{"compound": "LaZnSi", "space_group": "I41md", "method": "DFT (PBEsol)", "bulk modulus B [GPa]": 83}
{"compound": "LaRh₂Pt₃", "space_group": "Cmmm", "method": "DFT (r2SCAN)", "bulk modulus B [GPa]": 191}